Calculated properties

At the DFT-LDA level, the (100) face of Pd2Au3In8 [Cmmm, No. 65] (9.2 Å thick film) shows a work function φ of 4.21 eV.
At the DFT (PBEsol) level, Hf substituting for Ta in TaNbW2 [P4/mmm] (1 in 8) shows a substitutional energy of 0.63 eV.
According to revTPSS, TiSnS4 [Imma] (remark: doubtful: the gap is so narrow that the bands may be crossed or inverted) has a calculated E_g of 0.10 eV.
According to hybrid DFT (HSE06), substitutional N on the S site (N_S) in Ba2Se3S [P1, No. 1] (N doping level: 25%) has a lattice parameter a of 4.940 Å, a lattice constant b of 5.362 Å, a cell parameter along the c axis of 8.570 Å, a mean separation between the doped site and its nearest neighbour (NN) of 1.825 Å and an atomic volume change ΔΩ/Ω_0 of -1.012 %.
According to DFT (PBEsol), Sr2PtZn [P21/m, No. 11] has a B_0 of 38 GPa.
At the DFT (r2SCAN) level, substitutional Cd on the Li site (Cd_Li) (3-fold site) in anticotunnite Li2O (sublattice concentration 1/32) shows a substitutional energy of 4.96 eV.
According to r²SCAN+rVV10, a nanosheet of Cu2CrSe4 [P-42m, No. 111] (1 layer thick) has a cleavage energy E_cl of 0.33 J/m^2.
At the optPBE-vdW level, a neutral Ru-on-Fe antisite (Ru_Fe) (site 1 of 3) in Sr4RuFe3O12 [P4/mmm, No. 123] (40-atom supercell) shows a largest single-site spin moment (m_max) of 3.219 μ_B.
According to hybrid DFT (HSE06), substitutional Cl on the C site (Cl_C) (site 3 of 3) in Ta4Nb2C5 [C2/m, No. 12] (Cl doping level: 6.67%) has a density of states N(E) averaged over approximately E_F ± 0.4 eV of 0.264 states/eV per atom.
At the DFT (r2SCAN) level, substitutional W on the Mo site (W_Mo) (next to 9 Ge) in TaMo3Ge7Si [Pm, No. 6] (sublattice concentration 1/6) shows a density of states N(E) averaged over approximately E_F ± 0.4 eV of 0.219 states/eV per atom.
According to rev-vdW-DF2, the (110) surface of LaPd2Sn2 [C2/m] (13.0 Å film) has a work function φ of 4.59 eV.
At the r²SCAN+D4 level, the (100) face of NaAuO2 [Cmcm, No. 63] (3.6 Å thick film) shows a surface energy σ of 0.32 J/m^2.
At the DFT (PBEsol) level, V substituting for Ti in Ti4N5 [I4/m] (1 in 16) shows a density of states N(E) averaged over approximately E_F ± 0.4 eV of 0.256 states/eV per atom.
At the hybrid DFT (HSE06) level, Ba2AuInO4 [P4/mmm, No. 123] shows a calculated widest band gap in the vicinity of the Fermi level of 2.783 eV and a calculated E_gap (HOMO-LUMO) of 2.783 eV.
At the DFT (PBEsol) level, the (11-20) face of CoAg3Cu2 [P3m1, No. 156] (6.8 Å thick film) shows a work function φ of 4.40 eV.
According to SCAN, La substituting for W (14-fold site) in W [Pm-3n] (1 in 32) (remark: doubtful: it includes the strain energy of another functional's geometry) has a substitutional energy of 5.14 eV.